Simulation summary

hybrid DFT (HSE06) predicts that K at the In position in GaInZnO4 [No. 160] (remark: may be too deep) has an emission linewidth at room temperature for electron capture by the -1 charge state of 0.60 eV.

LAK + Boltzmann transport with a constant mean free path predicts that InPd5P [No. 123] (r2SCAN structure) (remark: the same calculation in r2SCAN missed its lab check; a component's sign depends on the scattering that is assumed) has a 295 K ordinary Hall coeff. (low field, B along a, − for electrons, + for holes) of -2.12 ×10⁻¹⁰ m³/C, a weak-field ordinary Hall constant at 295 K for a c-axis field (positive if hole-like) of 4.22 ×10⁻¹⁰ m³/C and an ordinary Hall effect (OHE) coefficient averaged over orientations at 295 K (weak field, negative for electrons) of -0.003 ×10⁻¹⁰ m³/C.

r2SCAN+rVV10 predicts that a C atom (bonded to H and 2 C, and to Ru of the surface; one of 4 alike) of intact adsorbed benzotriazole on clean (110) surface of RuAl (coverage 1.00 per nm²) has a bonded C–H distance of 1.09 angstrom, a shortest C–C bond of 1.44 angstrom, a maximum bond distance r_max(C–C) of 1.45 angstrom, a bond length between adsorbate C and surface Ru of 2.25 angstrom and a perpendicular height above the outermost heavy atom of the adsorbate-free substrate of 2.1 angstrom.

transition-state theory on r2SCAN+rVV10 predicts that the reaction O-H* + Hf(MeCp)2Me(OMe) → O-Hf(MeCp)2(OMe)* + CH4 (Hf(MeCp)2Me(OMe) = methoxo(methyl)bis(methylcyclopentadienyl)hafnium) on amorphous HfO2 film surface with an areal OH density of 6.7/nm² (1.19 nm² cell, gas at 10 Pa) (remark: this method missed its lab check on sticking probabilities; a lower path may exist; one patch of a glass that a learned potential made; with estimated vibrations) has an Arrhenius activation energy for reaction from the adsorbed state (250 °C) of 0.84 eV, a lg(A/s⁻¹) for the forward reaction of the adsorbed reactant, T = 250 °C of 10.7, a log10 of the first-order rate constant for reaction of the adsorbed species, in s⁻¹, at 250 °C of 2.5, a log10 of the rate constant of the reverse reaction in s⁻¹ at 250 °C of -8.0 and a decadic logarithm of the reaction probability per incident molecule at 250 °C of -2.7.

DFT (r2SCAN) predicts that a native Si interstitial in 4H-SiC [No. 186] (4H polytype, charge -2, C1 symmetry, atom: the defect's Si, with 2 C and 4 Si as neighbours) (remark: further local modes may be missing) has a largest eigenvalue of the on-site force-constant matrix (all other atoms held fixed) of 40.1 eV/Å², an on-site force constant along the intermediate principal axis (all other atoms fixed) of 27.3 eV/Å² and an on-site force constant along the softest direction (all other atoms fixed) of 13.3 eV/Å².

DFT (r2SCAN) gives HfO2:(Y,F) in the polar Pca2₁ phase, 3.12% cation-site Y and 1.56% anion-site F (stress-free, one quasi-random Hf31YO63F cell, uniform polarization reversal with oxygen crossing the cation planes, through Pbcm) (remark: not checked against measurements) a barrier height for polarization switching of 177.5 meV per formula unit, an energy offset of the reversed-polarization state from the starting state, without dopant migration of -0.1 meV per formula unit and a spontaneous polarization P_s (half the switched charge along c) of 68.3 μC cm⁻².

scalar-relativistic ωB97M-V predicts that an isolated pair of neutral Kr and Bi atoms (lowest electronic state found, head-on collision, by centre-of-mass energy) (remark: not checked against measurements; lacks spin-orbit coupling, which matters here) has a minimum interatomic separation R_min in a collision at 1 eV of 2.798 angstrom, a minimum interatomic separation R_min in a collision at 3 eV of 2.309 angstrom, a minimum interatomic separation R_min in a collision at 10 eV of 1.919 angstrom, a minimum interatomic separation R_min in a collision at 30 eV of 1.599 angstrom and a minimum interatomic separation R_min in a collision at 100 eV of 1.262 angstrom.

PBE0-D3(BJ) gives the gas-phase reaction TiCp(OMe)3 → Ti(OMe)3 + Cp a shortest Ti-C distance to the leaving ligand in the reactant of 2.373 angstrom, an upper end of the range of Ti–C distances to the leaving ligand in the optimized reactant structure of 2.395 angstrom, a total Wiberg-Mayer bond order to the dissociating ligand of 1.08, a q_Bader(LG), reactant (LG = leaving group) of -0.45 e and a D_e (frozen fragment geometries) of 425 kJ mol⁻¹.

r2SCAN+rVV10 predicts that the reaction Al-N + H2 → Al-H + H-N of one molecule with one Al-N bond in amorphous-phase AlN (at one 1.79 Å bond picked for a low product, with the attacked Al bonded to 4 N, and the leaving N to 3 Al at angles of 107° and 136° to the bond) (remark: a learned potential made the glass; other bonds change too; the attacked bond doesn't fully break) has a ZPE(products) − ZPE(free reactant molecule) − ZPE(empty glass) of 0.27 eV.

HSE06 on r2SCAN geometries predicts that an In atom (bonded to 5 O; 3.14 Å from the defect) at an O vacancy holding one H (charge +1; as H on metal; the missing O was bonded to 2 In and 1 Ga; nearest metals Ga at 2.0 Å, In at 2.4 Å, In at 2.7 Å, In at 3.1 Å and In at 3.3 Å) in amorphous indium gallium zinc oxide with an atomic ratio of In:Ga:Zn = 10:1:1 (remark: such values missed their lab check, which had only other elements; a learned potential made the glass) has a ¹¹⁵In quadrupolar coupling constant C_Q of -122 MHz.

HISS predicts that interstitial H near the interface of Al2O3 on GaN(0001) (1.3 Å into the GaN from interface 1, the Ga face, (0001), of GaN against Al2O3, bonded to 1 N at charge +1, bonded to 1 Ga at charge -1) (remark: one site in one model; its depth differs with its charge; the same calculation in HSE06 missed its lab check) has a (+1/-1) charge transition level above the VBM of GaN of 3.05 eV.

transition-state theory on optB88-vdW//r2SCAN+rVV10 (no better than guessing on published processes) predicts that the initial uptake of MoCl5 with no inhibitor on NiAl(110) (bare) versus OH-terminated a-SiO2 at 4.1 per nm² (precursor at 10 Pa) (remark: r2SCAN+rVV10 missed its lab check on sticking probabilities; first steps on ideal surfaces, not a film's selectivity; one patch of a glass that a learned potential made; the slab has a lower form; this approach missed its lab check on selectivity; uptake on NiAl(110) may be too high; uptake on SiO2 may be too low) has a log10 of the uptake rate on NiAl(110) over that on SiO2 at 250 °C of 0.0, a log10 of the uptake rate on NiAl(110) over that on SiO2 at 400 °C of 0.4 and a log10 of the uptake rate on NiAl(110) over that on SiO2 at 550 °C of 1.0.